Calculated properties

Crystal  Symmetry  Case  Functional  Remark  Computed band gap [eV]  experiment
Bi2Sb2Te5Se  Cm, No. 8  -  LDA  doubtful: the gap is so narrow that the bands may be crossed or inverted  0.05  -
CdIn2  -  (001) thin film, roughly 8 Å in thickness, a {111} face of the cubic parent, outermost indium substituted with tin  r2SCAN  -  0.00  -
hafnium germanate (HfGeO4)  Cmmm, No. 65  (100)-oriented surface, 9.7 Å thick film  PBE0@PBE  -  3.30  -
ordered K0.5Na0.5I  R-3m, No. 166  (11-20)-oriented surface, 9.4 Å thick film  LDA  -  3.62  -
Al3In3Ga2P2As6  Pm, No. 6  -  PBEsol  -  0.74  -
ordered AlP0.2As0.8  I-4, No. 82  (100)-oriented surface, 8.9 Å thick film  LDA  -  0.22  -
Li4H4SeSO10  P1  -  r²SCAN+D4  -  5.16  -
chromium(III) oxychloride (CrOCl)  Pmmn, No. 59  atomically thin sheet, 2-layer slab  r²SCAN+rVV10  -  1.60  bulk CrOCl (Pmmn): band gap = 2.8 eV
zinc-blende ZnS  F-43m  (110) surface, 9.6 Å film  HSE06@PBE  -  3.44  bulk ZnS (sphalerite, F-43m): band gap = 3.54 eV (298 K)
CdGeSe2  R3m, No. 160  atomically thin sheet, 2-layer slab  LDA  -  0.00  -
Sn3GeS4Se4  -  atomically thin sheet  HSEsol  -  1.26  -
AuCuIn8  C222  (010) surface, 17.9 Å film  PBE  -  0.00  -
SiO2  Cc  (010) surface, 13.2 Å film  HSE06@PBE  -  3.45  bulk SiO2 (amorphous): band gap = 8.9 eV (approximate)
GaAl3PAs3  R3m, No. 160  (11-20)-oriented surface, 10.0 Å thick film  HSE06  -  1.52  -
Ga2Al2PN3  I-42m, No. 121  -  PW91  -  0.75  -
ordered Al0.5In0.5N  P-4m2, No. 115  -  AM05  -  1.17  Al0.5In0.5N (alloy, wurtzite, P63mc): optical gap = 2.56 eV (film, sputtered on sapphire, degenerate n-type 10^20-10^21 cm-3, Burstein-Moss shifted)